Calculated properties

PET-OMat-S (machine-learned potential) gives the (010) surface of MoVAs₄ [Cm] (4.9 Å slab) a surface formation energy of 1.3 J m⁻². r2SCAN gives a 2D sheet of NbZr₃Te₈ [R3̄m] (1 ML) (remark: doubtful: it includes the strain energy of another functional's geometry) a formation energy of -0.9 eV/atom. HSE06+D3 gives a sheet of Sn3S4Se2 [R3] (3 layers) an avg. NN distance r_NN of 2.587 Å, a z_max − z_min of the atomic positions of 15.48 Å and a mean interlayer distance of 6.224 Å. vdW-DF-cx predicts that the (101) surface of Hf3Fe2In [P4/mmm] (11.7 Å film) has an average DOS within approximately ±0.2 eV of the Fermi level of 0.848 states/eV per atom.